Simulation summary

WC gives a neutral Ba vacancy (12-fold site) in Ba3LaFe2O9 (space group P-3m1) (30-atom cell) a density of states within about 0.4 eV of the Fermi level of 0.299 states/eV per atom, a spin polarisation near the Fermi level of -53.71 %, a net spin moment of the cell of 12.09 μB and a largest spin moment on one atom of 2.290 μB.
OFR2 predicts that Zn$_6$TeS$_5$ (space group P31m, No. 157) (remark: doubtful: it includes the strain energy of another functional's geometry) has a formation energy of -0.81 eV per atom.
HISS gives the PtSn$_2$ (010) surface (space group P2$_1$/c, No. 14) (9.9 Å thick) a work function of 4.30 eV.
PBEsol gives the (110) surface of AgCu5 (space group Amm2) (4.4 Å film) a surface energy of 1.63 J/m².
HSE06 gives V substituting for Nb in B-Nb2O5 (space group C2/c) (1 in 8) a lattice constant a of 12.64 Å, a lattice constant b of 4.865 Å, a lattice constant c of 5.559 Å, a mean distance from the doped site to its 6 nearest neighbours of 1.921 Å and a change in volume per atom of -1.524 %.
Experiment gives Ga0.6In0.4P (alloy, F-43m) a band gap of 1.85 eV (approximate; 30-35 nm film made by In ion implantation of GaP(111) and annealing). HSE06 gives the In$_2$Ga$_3$P$_5$ (100) surface (space group I$\bar{4}$m2, No. 119) (4.0 Å thick) a calculated smallest direct gap of 2.259 eV.
MACE-MPA-0 (machine-learned potential) gives the neutral point defect V$_{Ag}$ (next to 2 Ag, 6 In and 2 Sn) in Ag$_3$In$_5$Sn (space group Cm, No. 8) (27-atom supercell, elemental reference states) a formation energy of 0.12 eV.
r2SCAN+rVV10 gives the BaCoF$_6$ (11$\bar{2}$0) surface (space group R$\bar{3}$m, No. 166) (10.9 Å thick) a magnetic moment of 0.62 μB per atom.
optPBE-vdW predicts that the point defect Y$_{Ag}$ in Ti$_2$Ag (space group I4/mmm, No. 139) (1 out of 9) has a substitution energy of 1.15 eV.
r2SCAN+rVV10 gives Cd substituting for Pd in PdAl2 (space group Fm-3m) (1 in 16) (remark: doubtful) a density of states within about 0.4 eV of the Fermi level of 0.311 states/eV per atom.
r2SCAN gives VHf$_2$NbC$_4$ (space group P$\bar{1}$, No. 2) a lattice constant a of 3.173 Å, a lattice constant b of 5.482 Å and a lattice constant c of 5.493 Å.
optB88-vdW gives the neutral point defect V$_{Se}$ (site 3 of 3) in HfSeTe (space group Cm, No. 8) (27-atom simulation cell) a density of states within about 0.4 eV of the Fermi level of 0.421 states/eV per atom.
PET-OMat-S (machine-learned potential) predicts that the (11-20) surface of Cd4ZnSe5 (space group R3m) (8.5 Å film) has a surface energy of 0.24 J/m².
PBEsol predicts that the Cs$_2$Pt$_2$NiSe$_4$ (110) surface (space group Fmmm, No. 69) (5.7 Å thick) (remark: doubtful: the gap is so narrow that the bands may be crossed or inverted) has a calculated band gap of 0.10 eV.
vdW-DF2 predicts that La$_{14}$InSn (space group P4/mmm, No. 123) has a density of states within about 0.4 eV of the Fermi level of 1.466 states/eV per atom.
PET-OMAD-S (machine-learned potential) predicts that the ScHfAg (001) surface (space group Pnma, No. 62) (12.1 Å thick) has a surface energy of 2.03 J/m².
MACE-MPA-0 (machine-learned potential) predicts that HfTi$_2$Al$_2$ (space group P4/mbm, No. 127) has a formation energy of -0.32 eV per atom.
LDA gives the (11$\bar{2}$0) surface plane of CaZnOS (calcium zinc oxysulfide) (space group P6$_3$mc, No. 186) (9.3 Å thick) an electron affinity of 2.71 eV.
HSE06 gives Cd2Al7GeAs8S2 (space group Pm) (close pair) a calculated gap between filled and empty levels of 0.000 eV.
rVV10 predicts that Te5S (space group P1) (remark: doubtful: the gap is so narrow that the bands may be inverted) has a hole mass (harmonic mean over directions) of 0.193 m_e.
HSE06 predicts that the point defect Cd$_{In}$ (next to 4 S) in In$_6$Se$_3$S$_5$ (space group R3m, No. 160) (1 out of 12) has a density of states within about 0.4 eV of the Fermi level of 0.132 states/eV per atom.
r2SCAN+SOC predicts that the neutral point defect V$_{Sn}$ in La$_4$Sn$_3$ (space group I$\bar{4}$3d, No. 220) (Sn-rich case, periodic cell with 28 atoms) (remark: doubtful: it includes the strain energy of another functional's geometry) has a formation energy of 3.22 eV.
EV93 gives MgAgGaSe3 (space group Cm) (remark: doubtful) a mean electronic relative permittivity of 6.222 and a long-wavelength refractive index (mean over directions) of 2.494.
r2SCAN predicts that the Mg$_2$MnNi$_3$ (10$\bar{1}$0) surface (space group P6$_3$/mmc, No. 194) (8.4 Å thick) has a work function of 3.92 eV.
HSE06 gives NaCuMnSe$_2$ (space group Cm, No. 8) a calculated widest gap near the Fermi level of 1.776 eV, a calculated gap between filled and empty levels of 1.776 eV and a largest spin moment on one atom of 4.386 μB.
HSE06 predicts that the Ta$_3$In (110) surface (space group P4/mmm, No. 123) (7.2 Å thick) (remark: doubtful: it includes the strain energy of another functional's geometry) has a surface energy of 2.17 J/m².
LDA gives the (010) surface plane of CaNb$_2$O$_6$ (calcium metaniobate) (space group C2/m, No. 12) (7.6 Å thick) an electron affinity of 3.43 eV.
PBEsol gives the point defect Cr$_{W}$ in Nb$_5$WC$_3$ (space group P3m1, No. 156) (1 out of 4) a density of states within about 0.4 eV of the Fermi level of 0.472 states/eV per atom.
r2SCAN predicts that the point defect S$_{N}$ (next to 2 Al and 2 Ga) in YGa$_2$AlN$_4$ (space group Pmm2, No. 25) (6.25% S-doped) has a calculated widest gap near the Fermi level of 1.962 eV and a calculated gap between filled and empty levels of 0.000 eV.
HSE06 predicts that a neutral H vacancy (site 1 of 3) in KH3O2 (space group P21/c) (24-atom cell) has a mean outward shift of the defect site's first shell of neighbours of -0.166 Å and a largest shift of a host atom of 0.337 Å.
PBEsol predicts that La$_4$PtPd$_3$ (space group Pmm2, No. 25) has a calculated band gap of 0.00 eV.
r2SCAN gives RbAg$_3$Te$_2$ (space group C2/m, No. 12) a bulk modulus of 13 GPa.